Calculated properties

When Ce2HfN2S2 (I4/mmm) is calculated with PBEsol+SOC, the max. atomic spin moment m_s is 0.833 μ_B and the maximum magnitude of the site-projected orbital moment is 0.704 μ_B.